Calculated properties

crystal  case  functional  remark  result
oxygen-vacancy–hydrogen complex near the interface of an amorphous HfO2 film on amorphous SiO2  z = 0.3 Å into amorphous HfO2, with z = 0 at interface 1  HISS  one site in one model; a lower structure may be missing; not checked against measurements  binding energy (positive if bound) relative to a free H atom (Fermi level at mid-gap of amorphous HfO2) 2.78 eV
tin on the gallium site with added hydrogen near the interface of a-Al2O3 on a-InGa3Zn2O8  z = 0.7 Å into amorphous InGa3Zn2O8, with z = 0 at interface 1  HSE06  one site in one model; an unsure charge correction; not checked against measurements  binding energy (positive if bound) relative to a free H atom (Fermi level at the VBM of amorphous InGa3Zn2O8) 5.81 eV; binding energy (positive if bound) relative to a free H atom (Fermi level at mid-gap of amorphous InGa3Zn2O8) 4.38 eV
V_O + H near the interface of a-SiO2 on a-InGaZnO4 (model 2)  z = 6.6 Å into amorphous InGaZnO4, with z = 0 at interface 1  r2SCAN  one site in one model; the passivant doesn't stay bonded at the defect; includes a wider rearrangement of the stack; its depth differs with its charge; not checked against measurements  binding energy (positive if bound) relative to a free H atom (Fermi level at the CBM of amorphous InGaZnO4) 4.36 eV
a C dangling bond (backed by three Si) with added H near the interface of Al2O3 on 4H-SiC(0001)  1.1 Å into the 4H-SiC from interface 2, the C face, (000-1), of 4H-SiC against Al2O3  HISS  one site in one model; a lower structure may be missing; the same calculation in HSE06 missed its lab check  binding energy (positive if bound) relative to a free H atom (charge 0 before and after) 4.25 eV; binding energy (positive if bound) relative to a free H atom (Fermi level at the VBM of 4H-SiC) 4.25 eV; binding energy (positive if bound) relative to a free H atom (Fermi level at mid-gap of 4H-SiC) 4.12 eV; binding energy (positive if bound) relative to a free H atom (Fermi level at the CBM of 4H-SiC) 2.28 eV